{"formula": "AlSbGa2Se4Te2", "sg": "R3m", "case": "1 + 1 superlattice", "xc": "PET-OMAD-S+D3(BJ) (machine-learned potential)", "formation energy [eV/atom]": -0.34}
{"formula": "SmLiTeSe", "sg": "R3m", "case": "1/1 SL", "xc": "GGA-PBEsol", "ρ [g cm⁻³]": 5.870, "average nearest-neighbor distance ⟨dNN⟩ [Å]": 2.894, "cell parameter a [Å]": 4.237, "c [Å]": 19.86, "mean interatomic distance between selenium and its 6 nearest neighbouring atoms [Å]": 2.874, "mean interatomic distance between tellurium and its 6 nearest neighbouring atoms [Å]": 3.040}
{"formula": "AlB2-type MoB2", "xc": "WC", "mean density of states in a window of roughly ±0.4 eV centred on EF [states/eV per atom]": 0.491}
{"formula": "W4BC", "sg": "Pca2_1", "case": "2/2 SL", "xc": "GGA-PBEsol", "average volume per atom [Å^3/atom]": 12.6}
{"formula": "GaAgS2", "sg": "P-4m2", "experimental value": "GaAgS2 (I-42d): shear modulus 19 GPa, Young's modulus 52 GPa", "xc": "SevenNet-0+D3(BJ) (machine-learned potential)", "Voigt–Reuss–Hill shear modulus [GPa]": 17.50, "Young's modulus (Voigt–Reuss–Hill average) [GPa]": 48.18, "elastic constant C11 [GPa]": 99.64, "elastic constant C12 [GPa]": 32.52, "elastic constant C13 [GPa]": 58.29, "elastic constant C33 [GPa]": 93.16}
{"formula": "InPt2Mg", "sg": "P4/mmm", "xc": "LAK", "mean density of states in a window of roughly ±0.4 eV centred on EF [states/eV per atom]": 0.271}
{"formula": "Pt2Mo", "sg": "Immm", "xc": "revTPSS", "remark": "doubtful: it includes the strain energy of another functional's geometry", "formation energy [eV/atom]": -0.38}
{"formula": "Ni2Cu2RhTi", "sg": "Imm2", "case": "1/1 SL", "xc": "GGA-PBEsol", "average volume per atom [Å^3/atom]": 12.0}
{"formula": "MoVB3", "sg": "Amm2", "case": "1/1 SL", "xc": "MACE-MPA-0 (machine-learned potential)", "Voigt–Reuss–Hill shear modulus [GPa]": 221.2, "Young's modulus (Voigt–Reuss–Hill average) [GPa]": 546.8, "maximum zone-centre phonon frequency ω_max of the modelled cell [cm⁻¹]": 898.0, "isotropic Poisson ratio (VRH)": 0.236, "aggregate compressional wave velocity VP [km/s]": 9.766, "speed of sound (shear waves, polycrystal) [km/s]": 5.742}
{"formula": "GaZnPd4Zr2", "sg": "P-3m1", "case": "1/1 SL", "xc": "DFT-LDA", "mean density of states in a window of roughly ±0.4 eV centred on EF [states/eV per atom]": 0.588}
{"formula": "VGeO2", "sg": "R-3m", "xc": "BEEF-vdW", "mean density of states in a window of roughly ±0.4 eV centred on EF [states/eV per atom]": 0.655, "spin polarization near the Fermi level [%]": 81.61, "max. atomic spin moment ms [Bohr magnetons]": 1.668}
{"formula": "InCuSeS", "sg": "Pmm2", "case": "3/3 SL", "xc": "GGA-PBEsol", "average volume per atom [Å^3/atom]": 22.4}
{"formula": "TaNbS", "sg": "P4mm", "case": "1 + 1 superlattice", "xc": "rVV10", "incompressibility [GPa]": 85}
{"formula": "tetragonal GeAs", "xc": "HSE", "remark": "doubtful: it includes the strain energy of another functional's geometry", "formation energy [eV/atom]": 0.08}
{"formula": "Cr4TiHf", "sg": "F-43m", "case": "1/1 SL", "xc": "MS-B86bl", "mean density of states in a window of roughly ±0.4 eV centred on EF [states/eV per atom]": 0.685}
{"formula": "HgAsP", "sg": "R3m", "xc": "GGA-PBEsol", "cell parameter a [Å]": 3.396, "c [Å]": 21.40, "ρ [g cm⁻³]": 7.143, "average nearest-neighbor distance ⟨dNN⟩ [Å]": 2.705, "mean interatomic distance between mercury and its 12 nearest neighbouring atoms [Å]": 3.449}
{"formula": "Rb2ZrI6", "sg": "Fm-3m", "xc": "r2SCAN0", "calculated VBM–CBM gap [eV]": 3.64}
{"formula": "Ir3Ni2", "sg": "R-3m", "xc": "r²SCAN", "mean density of states in a window of roughly ±0.4 eV centred on EF [states/eV per atom]": 1.154, "spin polarization near the Fermi level [%]": -18.85, "max. atomic spin moment ms [Bohr magnetons]": 0.619}
{"formula": "Hf2WAl2Ga", "sg": "C2/m", "xc": "HSE", "mean density of states in a window of roughly ±0.4 eV centred on EF [states/eV per atom]": 0.430}
{"formula": "Ag2AlInSe4", "sg": "P21", "case": "2 + 2 superlattice", "xc": "GGA-PBEsol", "average volume per atom [Å^3/atom]": 25.9}
{"formula": "Cu2BeSiSe2S2", "sg": "Amm2", "case": "1/1 SL", "xc": "PET-MAD-S 1.6 (machine-learned potential)", "average volume per atom [Å^3/atom]": 18.1}
{"formula": "InNiTi", "sg": "P6_3/mmc", "xc": "r²SCAN", "average volume per atom [Å^3/atom]": 15.7}
{"formula": "MoNi", "sg": "Pmma", "xc": "SevenNet-0 (machine-learned potential)", "maximum zone-centre phonon frequency ω_max of the modelled cell [cm⁻¹]": 214.9}
{"formula": "SnAuAg2", "sg": "P3m1", "xc": "r²SCAN", "mean density of states in a window of roughly ±0.4 eV centred on EF [states/eV per atom]": 0.308}